First-principles data

Compound & Space group & System & Method & Remark & Result \\
\hline
α-cristobalite SiO2(101) with 4.9 single silanols per nm² & - & band of the bend of OH bonded to two Hf (mixed with the motion of the slab's own bonds; the higher in wavenumber of 2 such; one mode per cell) at the reacting site after the step Hf-O-H* + Hf(NMe2)4 → Hf-O-Hf(NMe2)3* + HNMe2 (earlier: HfCl4 binds at O-H and loses Cl as HCl, then H2O replaces the grafted group's Cl with OH, releasing HCl (three times)), 1.6 nm² cell & r2SCAN+rVV10 & the product may have lower forms; less sure, as it couples to atoms that were held & share of the named motion in the band 28 % \\
H interstitial in amorphous In-Ga-O (In:Ga = 1:1) & - & 180-atom sample no. 1 & r2SCAN + transition-state theory & a learned potential made the glass; the activation energy is too high, to judge by measurements & activation energy of the defect's diffusivity (charge +1, 100 to 400 °C) 1.14 eV; log10 of the diffusivity's Arrhenius prefactor in cm²/s (charge +1, 100 to 400 °C) -2.2 \\
clean TiN(100) surface & - & Si atom (in C4H13N2Si; bonded to H and 2 N, and to Ti of the surface) of the adsorbed product of the step SiH(NMe2)3 → SiH(NMe2)2* + NMe2*, coverage 0.86 per nm² & r2SCAN on r2SCAN+rVV10 geometries & the program warned about the relaxation's electronic state; the product may have lower forms; the hole is probably overscreened in this small cell & Bader charge of Si (with the core hole, counting its charge) 1.43 e; adsorbate's gain of Bader electrons with the core hole (which overstates the charge transfer) 0.65 \\
gas-phase reaction SnCpMe3 → SnMe3 + Cp & - & - & a collision-limit estimate on ωB97M(2)//PBE0-D3(BJ) & not checked against measurements & log10 of an upper bound on the high-pressure rate constant in s⁻¹ (400 °C) 0.1 \\
Si–N bond cleavage in Si(NH$_{2}$)$_{3}$-NHBH$_{2}$ (a cluster model of SiBN) by HF in aqueous solution & - & 3 further explicit waters, etchant at 1 mol/L, associative path & ωB97M-V/C-PCM//B3LYP-D4 & this method missed its lab check; probably overstates the barrier, as another protonated group would leave first; ωB97M-V's Si-N barriers are far below those from measured etch rates & Gibbs energy barrier at 25 °C (largest rise from the reactants or any minimum reached first) 92.5 kJ/mol \\
amorphous InGaZnO$_{4}$ quenched at 3 K/ps & - & O atom (neighbours Zn at 1.92 Å (which has 4 O), In at 2.05 Å (5 O), In at 2.13 Å (6 O); 3.24 Å from the defect) at an O vacancy holding one H (charge 0; as H on metal; the missing O was bonded to 1 In, 1 Ga and 2 Zn; nearest metals Ga at 2.0 Å, In at 2.1 Å, Zn at 2.1 Å, Ga at 2.9 Å and Zn at 3.3 Å) & HSE06 on r2SCAN geometries & not checked against measurements; a learned potential made the glass; this form is never the stable one in HSE06 & isotropic ¹⁷O hyperfine coupling -36.0 MHz; principal ¹⁷O hyperfine value (smallest in size) -19.7 MHz; principal ¹⁷O hyperfine value (middle in size) -20.3 MHz; principal ¹⁷O hyperfine value (largest in size) -68.1 MHz \\
W & Im-3m & randomly placed Ar atoms on W sites, 3.0 per 100 lattice sites & PBEsol & - & shortest distance from Ar to the nearest Ar 2.52 Å; shortest distance from Ar to the nearest W 2.46 Å; shortest distance from W to the nearest W 2.61 Å \\
amorphous In-Ga-Zn oxide (In:Ga:Zn = 3:1:1) & - & O atom (bonded to 1 In and 2 Zn; 2.60 Å from the defect) at an O vacancy holding one H (charge +1; as H on metal; the missing O was bonded to 3 In and 1 Zn; nearest metals In at 2.1 Å, In at 2.2 Å, Zn at 2.2 Å, In at 2.4 Å and Ga at 2.9 Å) & r²SCAN & such values missed their lab check; a learned potential made the glass & quadrupole coupling C_Q of ¹⁷O 5.21 MHz; field-gradient asymmetry η 0.29 \\
AlSb (F-43m) with Ge on 1.56% of the Al sites (2.7×10²⁰ cm⁻³) & - & periodic array of neutral dopants, at the undoped r2SCAN+rVV10 lattice, no spin-orbit coupling & LAK on r2SCAN geometries & not checked against measurements & computed change in the band gap on doping (between the host-like band edges) 0.020 eV \\
hydroxylated monoclinic HfO2(001), with 7.6 bridging OH per nm² & - & F atom (in F5Mo; bonded to Mo, and to Hf of the surface) of reacted MoF6 (split into F5MoO (with O from the slab, on Hf) and F (on Hf)), coverage 0.95 per nm² & r2SCAN+rVV10 & other products may be lower & bond length F-Mo 2.15 Å; bond length F-Hf (to the surface) 2.09 Å; height above the adsorbate-free surface's top heavy atom 0.8 Å \\
scandium trialuminide (Al$_{3}$Sc) & Pm$\bar{3}$m & self-supporting film (orientation (110), thickness 1.3 nm), 9 atomic layers, both faces Al-terminated, with 4.2 Cl atoms/nm² adsorbed in an ordered layer on the top face & RPBE on rescaled r2SCAN geometries & not checked against measurements & adsorption energy per Cl atom (against ½ Cl2, negative if bound, without zero-point energy) -2.33 eV \\
2H-MoS2 (P63/mmc) with Sb on 1% of the S sites (3.7×10²⁰ cm⁻³) & - & bulk layered crystal, periodic array of neutral dopants, at the undoped r2SCAN+rVV10 lattice, no spin-orbit coupling & r2SCAN on r2SCAN+rVV10 geometries & the same calculation in HSE06 missed its lab check & optical effective mass along c (undoped host with as many holes in rigid bands) 0.913 m_e; optical effective mass perpendicular to c (undoped host with as many holes in rigid bands) 0.734 m_e \\
hafnium zirconate (HfZrO$_{4}$) & Pc & silicon replacing hafnium neighboring fluorine replacing oxygen, polar orthorhombic phase, Hf and Zr in alternate (001) planes, charge -1, at a 4-fold site of O, C1 symmetry, atom: the defect's F, with 1 Hf, 2 Zr and 3 O as neighbours & PBEsol at r2SCAN's lattice & - & single-atom (Einstein) wavenumber (stiffest axis, with all other atoms held) 459 cm-1 \\
hydroxylated rutile SnO2(110), with 4.7 terminal OH and 4.7 bridging OH per nm² & - & reaction O-Sn(OMe)3* + H2O → O-Sn(OH)(OMe)2* + MeOH (co-reactant's ligand exchange; following O-H* + Sn(OMe)4 → O-Sn(OMe)3* + MeOH; the grafted Sn is bonded to one O and one OH of the surface), 1.29 nm² cell & HSE06-D3(BJ)//r2SCAN+rVV10 & not checked against measurements; sensitive to the slab's thickness; the starting surface has a lower form & adsorption energy before reaction (negative if bound) -0.76 eV; reaction energy (from the separated reactants to the separated products) 0.04 eV; reaction energy (from the separated reactants to the separated products, at the best site found) -0.15 eV; reaction energy (from the separated reactants to the adsorbed products, before desorption) -0.47 eV; desorption energy of the gaseous product 0.51 eV \\
SiO$_{2}$ layer on the 4H-SiC(1$\bar{1}$00) surface & - & Si atom (bonded to 3 O at 1.65 to 1.72 Å; 1.5 Å from the defect's centre; 5.5 Å into the amorphous SiO2 from the interface) at an O vacancy (charge 0; 4.6 Å into the amorphous SiO2 from the interface) in a stack & HSE06 ΔSCF & atoms' shifts narrowly missed their lab check; one small model of the interface; the frozen core made Si's shifts 12% too large in test molecules; includes this model's interface dipole & core-level Si 2p binding-energy shift (relative to the mean line inside the 4H-SiC without the defect) 2.28 eV \\
Al(CH$_{3}$)$_{3}$* on Al/Ru-terminated RuAl(110) & - & - & RPBE//rev-vdW-DF2 & the same calculation in rev-vdW-DF2 missed its lab check & adsorption energy (negative if bound) -0.73 eV; formation energy (against Al(s), CH4(g) and H2(g)) 1.38 eV \\